Simulation summary

| Crystal | Space group | Method | Result |
|---|---|---|---|
| orthorhombic PbRbTe3Tl | Cmcm | r2SCAN+rVV10 | compression modulus 18 GPa |
| YbPdAs | P63/mmc | GGA-PBE | ΔHf -0.98 eV/atom |